Within mBEEF, a neutral Rh vacancy defect (Vac_Rh) in Hf2TiRh2NiAl3 (space group Amm2) (27-atom supercell) is found to have a mean density of states in a window of roughly ±0.4 eV centred on E_F of 0.565 states/eV per atom. Within r²SCAN, Ta substituting for Y in YIr2 (space group P63/mmc) (25% Ta) is found to have a mean density of states in a window of roughly ±0.4 eV centred on E_F of 0.644 states/eV per atom. A Fe atom occupying a Ta lattice site (Fe_Ta) (next to 5 Se and 1 Te) in ordered TaWSe3.5Te0.5 (space group Pm) (1 of 4 replaced) was studied in LDA, where its mean density of states in a window of roughly ±0.4 eV centred on E_F equals 0.367 states/eV per atom, its spin polarisation near the Fermi level equals 19.55 % and its largest local magnetic moment (spin contribution) equals 1.274 μB. Within HSE, an As atom occupying a P lattice site (As_P) in YFe2GeP (space group I4mm) (1 of 5 replaced) is found to have a mean density of states in a window of roughly ±0.4 eV centred on E_F of 0.332 states/eV per atom.